Simulation summary

## ScPtPdZn in I-4m2
r²SCAN results
cell parameter a: 4.125 Å
cell parameter along the c axis: 7.344 Å
mass density: 10.95 g/cm³
mean nearest-neighbour (NN) spacing: 2.761 Å

## ScHf3Nb2 intermetallic in P-62m
rev-vdW-DF2 results
V/N: 21 Å³/atom

## HgZn2Te3 in P3m1
HSE06 results
calculated band gap: 1.1 eV

## ordered Mg0.5Hg0.5S in Pmc21
r²SCAN results
V/N: 24 Å³/atom

## GeSi11C2 in R3m, -0.8% uniaxial strain along [0001]
HSE06 results
density of electronic states g(E) within roughly 0.4 eV on either side of the Fermi level: 0.034 states/eV per atom
strain energy: 0.860 meV/atom
stress along the uniaxial loading direction (positive for tension): -1.987 GPa

## AgInGa4S4Se4 in P-42m, shear strain of +2.25% between the [110] and [001] directions
r2SCAN+D4 results
calculated minimum direct band gap: 1.141 eV

## Mg3PtZn2 in P4/mmm, on the lattice of Mg3PtAu2
HSE06 results
density of electronic states g(E) within roughly 0.2 eV on either side of the Fermi level: 0.229 states/eV per atom

## ordered NaInSe1.5Te0.5 in C2
r²SCAN results
formation energy: -0.9 eV/atom

## lead zirconium fluoride PbZrF6 in Fm-3m
LDA results
polycrystalline Poisson's ratio ν (Hill average): 0.365

## lithium silver sulfide LiAgS in Pmn21
MS1 results
V/N: 18 Å³/atom

## ordered Zr0.5Hf1.5Ta in P4/mmm
r²SCAN results
formation energy: 0.2 eV/atom

## Ru5Ni intermetallic in P-6m2, uniaxial [1-100] strain of +3.6%, laterally clamped
r²SCAN results
mean nearest-neighbour (NN) spacing: 2.603 Å
shortest Ru–neighbor distance in the first coordination shell: 2.577 Å
maximum first-shell Ru–neighbour separation r_max: 2.761 Å

## YRuCu intermetallic in Imma
r²SCAN results
maximum first-shell Ru–neighbour separation r_max: 2.656 Å

## H3OI in R3m, keeping the H3OBr lattice
HSE06+D3 results
mean nearest-neighbour (NN) spacing: 1.254 Å
⟨d⟩ from the I site to its 3 NNs: 2.226 Å

## Ba2SrH3O3Br3 in R3, +2% uniaxial strain parallel to [11-20]
PBEsol results
εs: 10

## TaCu2In intermetallic in Fm-3m, (110) biaxial strain, ε = +1%
PET-OMat-S (machine-learned potential) results
strain energy: 1.988 meV/atom
⟨σ∥⟩ (tension positive): 1.996 GPa

## Al3PAsSb in Cm
PET-OMAD-S (machine-learned potential) results
remark: without LO-TO splitting
maximum zone-center phonon frequency (no LO-TO splitting): 410 1/cm

## BeHg4S4Se in R3m
MACE-MPA-0 (machine-learned potential) results
lowest optical phonon frequency at Γ (imaginary shown as negative): 17.06 1/cm

## Ta2V4C3N3 in P3m1
r2SCAN+SOC results
density of electronic states g(E) within roughly 0.4 eV on either side of the Fermi level: 0.510 states/eV per atom

## Os3Al intermetallic in Fm-3m
TM results
V/N: 14 Å³/atom

## MgIn3 intermetallic in I4/mmm
r²SCAN results
lowest optical phonon frequency at Γ (imaginary shown as negative): 66.88 1/cm

## ZrPtSe2Te2 in P3m1, +1.5% uniaxial strain along [11-20], other dimensions held
r²SCAN results
density of electronic states g(E) within roughly 0.2 eV on either side of the Fermi level: 0.157 states/eV per atom

## TiSiS4 in I41/amd
PET-OMat-S (machine-learned potential) results
formation energy: -0.8 eV/atom

## CaY2Pt3 intermetallic in P4/mmm, keeping the CaSc2Pt3 lattice
PBEsol results
electron-phonon resistivity at 300 K: 7 μΩ-cm

## BaSc2Mg intermetallic in Fm-3m
PET-OMat-S (machine-learned potential) results
V/N: 30 Å³/atom

## InSnCu4 in F-43m
PBEsol results
remark: without LO-TO splitting
maximum zone-center phonon frequency (no LO-TO splitting): 285 1/cm

## K2CaCl4 in C2/m, +1% biaxial strain in the (010) plane
r²SCAN results
maximum first-shell K–neighbour separation r_max: 3.641 Å
lattice strain perpendicular to the (010) planes: -0.521 %

## H6O2ICl in R3m, -1% biaxial strain in the (0001) plane
HSE06+D3 results
V/N: 14 Å³/atom

## PdSnBi2 in Cmmm
PBEsol results
lowest optical phonon frequency at Γ (imaginary shown as negative): 33.78 1/cm

## cesium rubidium iridium telluride CsRb2Ir3Te6 in Cm
PBEsol results
remark: doubtful
εs: 15

## Ba2Mg4P2SbAs in I4mm
PBEsol results
reciprocal of the direction-averaged inverse hole effective mass: 0.443 m₀
C11: 78.37 GPa
C12: 16.03 GPa
C13: 27.40 GPa
C33: 55.94 GPa

## BaZnAl3 in I4mm
r2SCAN+SOC results
density of electronic states g(E) within roughly 0.2 eV on either side of the Fermi level: 0.327 states/eV per atom